formula; space group; system; measured; functional; result
Ta3InSe6; P-62m; -; -; GGA-PBEsol; bulk modulus K 36 GPa
CuAsS; Pnma; temperature: 300; -; Boltzmann equation in PET-MAD, on a structure that the potential relaxed and DFT didn't; "κC/(κP + κC) at room temperature (phonon BTE, ML potential) 1.60 %; relative contribution of four-phonon processes to the scattering of heat-carrying modes at room temperature, from the Boltzmann transport equation with a machine-learned potential 14.5 %; Λ50 at room temperature (phonon BTE, MLIP) 112.1 nm; MLIP lattice thermal conductivity in the a direction at room temperature from the phonon BTE 5.98 W m⁻¹ K⁻¹; phononic thermal conductivity κph parallel to the crystallographic b axis at room temperature from the BTE with a machine learning potential (MLP) 9.22 W m⁻¹ K⁻¹; MLIP-based BTE lattice thermal conductivity along c at room temperature 7.30 W m⁻¹ K⁻¹"
Mo4TaTiSc4C10; P-3m1; (10-13) slab; -; r²SCAN; surface energy γ 2.19 J m-2
HfPbCl6; C2; -; -; HSE; theoretical band gap Eg 4.96 eV
LaSrC4; I41/amd; -; -; r²SCAN; ΔHf -0.22 eV per atom
Mg7Sc2N; P-3m1; -; -; r²SCAN; bulk modulus K 52 GPa
AlFeMgO4; Imma; -; AlFeMgO4 (spinel, Fd-3m): saturation moment per atom 0.043 μB; r²SCAN+U; "maximum on-site magnetic moment 3.81 μB; Js 0.00 T; energy advantage of parallel spin alignment over the best alternative arrangement -19 meV per magnetic atom"
Be5MgN4; P63mc; -; -; HSE; ΔHf -1.08 eV per atom